Simulation summary

* Mg2Fe3Si3N8 in No. 81, double counting: fixed, bands: r2scan, kelvin: 600: r²SCAN+DMFT at 600 K with a fixed double counting, paramagnetic, with an assumed rate for phonons dc resistivity ρ at T = 600 K (DMFT) 6010 uOhm cm
* Fe4Te5 in No. 13, double counting: fixed, bands: r2scan, kelvin: 600: r²SCAN+DMFT at 600 K with a fixed double counting, paramagnetic, with an assumed rate for phonons dc resistivity ρ at T = 600 K (DMFT) 447 uOhm cm, paramagnetic-state thermoelectric power at 600 K from dynamical mean-field theory -21 uV/K
* CrPd2 in No. 71, double counting: fixed, bands: r2scan, kelvin: 600: r²SCAN+DMFT at 600 K with a fixed double counting, paramagnetic, with an assumed rate for phonons dc resistivity ρ at T = 600 K (DMFT) 58 uOhm cm, S (DMFT, 600 K) -34 uV/K
* Fe9Te8 in No. 225, double counting: fixed, bands: r2scan, kelvin: 600: r²SCAN+DMFT at 600 K with a fixed double counting, paramagnetic, with an assumed rate for phonons dc resistivity ρ at T = 600 K (DMFT) 367 uOhm cm, paramagnetic-state thermoelectric power at 600 K from dynamical mean-field theory -15 uV/K
* K2NiF4-type Ba2RuO4: r²SCAN+DMFT at 600 K, paramagnetic, with an assumed rate for phonons dc resistivity ρ at T = 600 K (DMFT) 292 uOhm cm
* LiVAu6 in Fm-3m, double counting: fixed, bands: r2scan, kelvin: 600: r²SCAN+DMFT at 600 K with a fixed double counting, paramagnetic, with an assumed rate for phonons dc resistivity ρ at T = 600 K (DMFT) 79 uOhm cm, S (DMFT, 600 K) 4 uV/K
* CrFe3Si4 in No. 229: r²SCAN+DMFT at 600 K with a fixed double counting, paramagnetic, with an assumed rate for phonons (remark: with mostly assumed scattering) dc resistivity ρ at T = 600 K (DMFT) 38 uOhm cm, S (DMFT, 600 K) 1 uV/K
* VMn5Al2Si10 in No. 3, double counting: fixed, bands: r2scan, kelvin: 600: r²SCAN+DMFT at 600 K with a fixed double counting, paramagnetic, with an assumed rate for phonons (remark: with mostly assumed scattering) dc resistivity ρ at T = 600 K (DMFT) 370 uOhm cm
* Fe4AsTe3 in No. 215, double counting: fixed, bands: r2scan, kelvin: 600: r²SCAN+DMFT at 600 K with a fixed double counting, paramagnetic, with an assumed rate for phonons dc resistivity ρ at T = 600 K (DMFT) 282 uOhm cm, paramagnetic-state thermoelectric power at 600 K from dynamical mean-field theory -7 uV/K
* D019 Fe3Sn in No. 194, double counting: fixed, bands: r2scan, kelvin: 600: r²SCAN+DMFT at 600 K with a fixed double counting, paramagnetic, with an assumed rate for phonons dc resistivity ρ at T = 600 K (DMFT) 134 uOhm cm
* NiInO3 in P63/mmc, double counting: following, bands: r2scan, kelvin: 600: r²SCAN+DMFT at 600 K, paramagnetic, with an assumed rate for phonons (remark: with mostly assumed scattering) dc resistivity ρ at T = 600 K (DMFT) 198 uOhm cm
* MnAg7 in Fm-3m, double counting: fixed, bands: r2scan, kelvin: 600: r²SCAN+DMFT at 600 K with a fixed double counting, paramagnetic, with an assumed rate for phonons dc resistivity ρ at T = 600 K (DMFT) 40 uOhm cm, S (DMFT, 600 K) 34 uV/K
* Fe2ZnAl3 in No. 5, double counting: fixed, bands: r2scan, kelvin: 600: r²SCAN+DMFT at 600 K with a fixed double counting, paramagnetic, with an assumed rate for phonons dc resistivity ρ at T = 600 K (DMFT) 125 uOhm cm, S (DMFT, 600 K) -14 uV/K
* BaSrCrMoO6 in F-43m, double counting: following, bands: r2scan, kelvin: 600: r²SCAN+DMFT at 600 K, paramagnetic, with an assumed rate for phonons dc resistivity ρ at T = 600 K (DMFT) 462 uOhm cm, S (DMFT, 600 K) -30 uV/K
* Mn4Fe in No. 198, double counting: fixed, bands: r2scan, kelvin: 600: r²SCAN+DMFT at 600 K with a fixed double counting, paramagnetic, with an assumed rate for phonons dc resistivity ρ at T = 600 K (DMFT) 142 uOhm cm, S (DMFT, 600 K) -5 uV/K
* V2Fe4GeSi in No. 123: r²SCAN+DMFT at 600 K with a fixed double counting, paramagnetic, with an assumed rate for phonons (remark: with mostly assumed scattering) dc resistivity ρ at T = 600 K (DMFT) 151 uOhm cm